Simulation summary

At the harmonic transition-state theory on RPBE//rev-vdW-DF2 level, the fragmentation of surface-bound SiCl3N(C(CH3)(NCH3))(CH3) into SiCl3 and N,N'-dimethylacetamidinate (Me-amd) adsorbates on MnP-type RhSi(011) with silicon termination (lattice constants b < a < c) (Me-amd: N,N'-dimethylacetamidinate) (remark: a lower, chelated state may have been missed; a lower path, on which other bonds change too, may exist; only an estimate, as no saddle converged; the reactant is unbound in this method, so this means little) shows a log10 of the forward rate coefficient in s⁻¹ at 200 °C of -2.8, a log10 of the forward rate coefficient in s⁻¹ at 300 °C of 0.2 and a log10 of the forward rate coefficient in s⁻¹ at 400 °C of 2.3.

According to harmonic transition-state theory on r2SCAN+rVV10//rev-vdW-DF2, the decomposition of adsorbed BH2OC(CF3)(CHC(CF3)(O)) to adsorbed hfac and BH2 on Ir(211) (hfac: hexafluoroacetylacetonate) (remark: the same calculation in rev-vdW-DF2 missed its lab check on barriers; a bond is so stretched that an adsorbate may be little more than its pieces; a lower path, on which other bonds change too, may exist; the barrier may be far too high, as the path may not begin at the reactant's lowest pose; further bonds break past the saddle) has a log10 of the forward rate coefficient in s⁻¹ at 200 °C of 4.4, a log10 of the forward rate coefficient in s⁻¹ at 300 °C of 5.9 and a log10 of the forward rate coefficient in s⁻¹ at 400 °C of 6.9.

At the harmonic transition-state theory on rev-vdW-DF2 level, the Langmuir–Hinshelwood step Zn(C2H5)* + WCl5* → Zn(C2H5)Cl* + WCl4* on W(110) (remark: this method missed its lab check on barriers; close to its periodic image, so may depend on the cell's size; only an estimate, as no saddle converged; a reactant or product has no intact minimum) shows a log10 of the forward rate constant in site⁻¹ s⁻¹ at 200 °C and unit coverages of 4.5, a log10 of the forward rate constant in site⁻¹ s⁻¹ at 300 °C and unit coverages of 5.8 and a log10 of the forward rate constant in site⁻¹ s⁻¹ at 400 °C and unit coverages of 6.8.

At the harmonic transition-state theory on RPBE//rev-vdW-DF2 level, the reaction RuF2* → RuF* + F* on Ru(0001) shows a log10 of the forward rate coefficient in s⁻¹ at 200 °C of 11.5, a log10 of the forward rate coefficient in s⁻¹ at 300 °C of 11.8, a log10 of the forward rate coefficient in s⁻¹ at 400 °C of 12.0 and a lg(k_rev/s⁻¹) at 300 °C, site-normalised, unit coverages of 8.1.

At the harmonic transition-state theory on RPBE//rev-vdW-DF2 level, the elementary step CHNH2* → CNH2* + H* on the Si-terminated (011) surface of IrSi (axes b < a < c) shows a log10 of the forward rate coefficient in s⁻¹ at 200 °C of 3.4, a log10 of the forward rate coefficient in s⁻¹ at 300 °C of 5.3, a log10 of the forward rate coefficient in s⁻¹ at 400 °C of 6.6 and a lg(k_rev/s⁻¹) at 300 °C, site-normalised, unit coverages of 4.3.

At the harmonic transition-state theory on rev-vdW-DF2 level, the reaction CH2CN* → CH2* + CN* on Co/Si-terminated CoSi(100) (remark: this method missed its lab check on barriers) shows a log10 of the forward rate coefficient in s⁻¹ at 200 °C of 2.8, a log10 of the forward rate coefficient in s⁻¹ at 300 °C of 4.5, a log10 of the forward rate coefficient in s⁻¹ at 400 °C of 5.7 and a lg(k_rev/s⁻¹) at 300 °C, site-normalised, unit coverages of 7.0.

At the harmonic transition-state theory on r2SCAN+rVV10//rev-vdW-DF2 level, the reaction of adsorbed Al(N(CH3)2)3 with adsorbed NiCl2 to give adsorbed Al(N(CH3)2)3Cl and NiCl on the Al/Ni-terminated (110) surface of NiAl (remark: the same calculation in rev-vdW-DF2 missed its lab check on barriers; only an estimate, as no saddle converged) shows a log10 of the forward rate constant in site⁻¹ s⁻¹ at 200 °C and unit coverages of -0.4, a log10 of the forward rate constant in site⁻¹ s⁻¹ at 300 °C and unit coverages of 1.6, a log10 of the forward rate constant in site⁻¹ s⁻¹ at 400 °C and unit coverages of 3.1 and a lg(k_rev/s⁻¹) at 300 °C, site-normalised, unit coverages of 7.2.

According to harmonic transition-state theory on optB88-vdW//rev-vdW-DF2, the dissociation of adsorbed HfNF into adsorbed HfF and N on Hf/N-terminated HfN(100) (remark: the same calculation in rev-vdW-DF2 missed its lab check on barriers; the saddle has no imaginary mode on a rigid slab; the program warned about an electronic state) has a log10 of the forward rate coefficient in s⁻¹ at 200 °C of -20.1, a log10 of the forward rate coefficient in s⁻¹ at 300 °C of -14.3 and a log10 of the forward rate coefficient in s⁻¹ at 400 °C of -10.2.

According to harmonic transition-state theory on r2SCAN+rVV10//rev-vdW-DF2, the reaction cyclo[CH(SiH3)CHCHCHCH]* → (Cp)* + SiH3* on Si/Ti-terminated C54-TiSi2(131) (axes a < b < c) (remark: the same calculation in rev-vdW-DF2 missed its lab check on barriers) has a log10 of the forward rate coefficient in s⁻¹ at 200 °C of 7.1, a log10 of the forward rate coefficient in s⁻¹ at 300 °C of 8.2, a log10 of the forward rate coefficient in s⁻¹ at 400 °C of 9.0, a lg(k_rev/s⁻¹) at 300 °C, site-normalised, unit coverages of -3.8 and a log₁₀ of the surface reaction probability per collision from the gas phase at 300 °C of 0.0.

According to harmonic transition-state theory on RPBE//rev-vdW-DF2, the reaction SiHOCH(CH2N(CH3)2)(CH3)* → SiOCH(CH2N(CH3)2)(CH3)* + H* on Si-terminated NiSi2(111) has a log10 of the forward rate coefficient in s⁻¹ at 200 °C of 11.1, a log10 of the forward rate coefficient in s⁻¹ at 300 °C of 11.5, a log10 of the forward rate coefficient in s⁻¹ at 400 °C of 11.7 and a lg(k_rev/s⁻¹) at 300 °C, site-normalised, unit coverages of 11.0.

At the harmonic transition-state theory on optB88-vdW//rev-vdW-DF2 level, the reaction SiH2I2* → SiH2I* + I* on Si-terminated PtSi(011) (axes b < a < c) precovered with 3.8 CH2CHCH2 per nm² (lateral cell area: 1.58 nm²) (remark: the same calculation in rev-vdW-DF2 missed its lab check on clean surfaces' barriers; the barrier may be too high, as the path starts above the reactants' lowest state) shows a log10 of the forward rate coefficient in s⁻¹ at 200 °C of 3.9, a log10 of the forward rate coefficient in s⁻¹ at 300 °C of 5.4, a log10 of the forward rate coefficient in s⁻¹ at 400 °C of 6.5, a lg(k_rev/s⁻¹) at 300 °C, site-normalised, unit coverages of -3.2 and a log10(sr) at 300 °C, with sr the reactive sticking coefficient without blocking by the layer of -5.6.

At the harmonic transition-state theory on rev-vdW-DF2 level, the reaction Mo(C6H6)* + O* → Mo* + cyclo[CH(O)CHCHCHCHCH]* on Mo(321) (remark: this method missed its lab check on barriers; the barrier may be far too high, as the path may not begin at the reactant's lowest pose; only an estimate, as no saddle converged) shows a log10 of the forward rate constant in site⁻¹ s⁻¹ at 200 °C and unit coverages of -14.4, a log10 of the forward rate constant in site⁻¹ s⁻¹ at 300 °C and unit coverages of -9.5, a log10 of the forward rate constant in site⁻¹ s⁻¹ at 400 °C and unit coverages of -6.1 and a lg(k_rev/s⁻¹) at 300 °C, site-normalised, unit coverages of 6.3.